DFT results

Zn17Y2 (R-3m, no. 166), biaxially strained by -1.2% in the (0001) plane; DFT (r2SCAN); strain normal to the (0001) plane 0.589 %
Al4Ga4Se7S (P3m1, no. 156), biaxially strained by +3% in the (0001) plane; HSE06+D3; strain normal to the (0001) plane -1.789 %
Zn2Rh3Ba (P6/mmm, no. 191), biaxially strained by -1.2% in the (0001) plane; DFT (r2SCAN); strain normal to the (0001) plane 0.940 %
TiZrSe2H2Br2 (R3m, no. 160), biaxially strained by -2.25% in the (0001) plane; HSE06+D3; strain normal to the (0001) plane 0.746 %